Calculated properties

Within PBE, a neutral Pt vacancy in Ti2PtNiSi2 in Pmn21 (24-atom cell) is found to have a density of states within about 0.4 eV of the Fermi level of 0.584 states/eV per atom.
TiPt2Se6 in P-3m1 was studied in optB88-vdW, where its density of states within about 0.4 eV of the Fermi level equals 0.289 states/eV per atom.
A Nb atom occupying a Mo lattice site (Nb_{Mo}) in ordered W₀.₅Mo₀.₅C in Pmm2 (25% Nb) was studied in PBEsol, where its density of states within about 0.4 eV of the Fermi level equals 0.266 states/eV per atom.
Within PBEsol, Al substituting for Si in CoNiSi4 in P4/mmm (under -1% of biaxial strain in the (001) plane, 1 in 16) is found to have a density of states within about 0.4 eV of the Fermi level of 0.216 states/eV per atom.
TiMoP in Pmn2₁ was studied in AM05, where its density of states within about 0.4 eV of the Fermi level equals 0.569 states/eV per atom.
Within MS2, a Bi atom occupying a Nb lattice site (Bi_{Nb}) (site 1 of 2) in ordered Ta₀.₂Nb₀.₈N in P6̄m2 (25% Bi) is found to have a density of states within about 0.4 eV of the Fermi level of 0.305 states/eV per atom.
Within r2SCAN, a neutral Zr vacancy (V_{Zr}) (site 1 of 2) in ordered Hf₀.₂₅Zr₀.₇₅N in Imm2 (32-atom cell) is found to have a density of states within about 0.4 eV of the Fermi level of 0.264 states/eV per atom.
Zn substituting for Co in Co2Pd in P-3m1 (25% Zn) was studied in PBE, where its density of states within about 0.4 eV of the Fermi level equals 1.034 states/eV per atom, its spin polarisation near the Fermi level equals -60.87 %, its net spin moment of the cell equals 5.467 μB and its largest spin moment on one atom equals 1.821 μB.